First-principles data

Calculations on Si_Ga (site 5 of 5) in Ga5AlSb6 (space group P1) (substitution level 1/10) with optB88-vdW (remark: doubtful: it includes the strain energy of another functional's geometry) yield a substitutional energy of 1.1 eV.